the RPA on the spins' coupling (on r²SCAN+U's orbitals) run on Li3FeSiO5 (space group #33) finished: lead of parallel spins by the RPA = -170 meV per magnetic atom, coupling across one anion by the RPA = -85.2 meV
the RPA on the spins' coupling (on r²SCAN+U's orbitals) run on Gd3CuO6 (space group #36) finished: lead of parallel spins by the RPA = -9 meV per magnetic atom